Calculated properties

| crystal | symmetry | method | largest sphere-integrated spin magnetic moment [μ_B] |
|---|---|---|---|
| CaMn2As2 | P-3m1, #164 | r2SCAN | 4.05 |
| CrMnRh4Ga2 | P4/mmm, #123 | r2SCAN | 3.92 |
| Mn5NiPd6 | Immm, #71 | r2SCAN | 4.11 |
| Cs3CePu2S6 | C2/m, #12 | r2SCAN+rVV10 | 4.75 |